| Formula | Case | Method | Remark | IR intensity per cell from the dynamic dipole normal to the surface [km/mol] |
|---|---|---|---|---|
| α-cristobalite SiO2(101) with a single-silanol density of 4.9 nm⁻² | band of the Si-O stretch of OH bonded to Hf and Si (one mode per cell) at the reacting site after the step Ge-O-H* + HfCl4 → Ge-O-HfCl3* + HCl (earlier: GeCl4 binds at O-H and loses Cl as HCl, then H2O replaces the grafted group's Cl with OH, releasing HCl (three times)), 1.6 nm² cell | PBEsol | not checked against measurements; the product may have lower forms; less sure, as it couples to atoms that were held | 17 |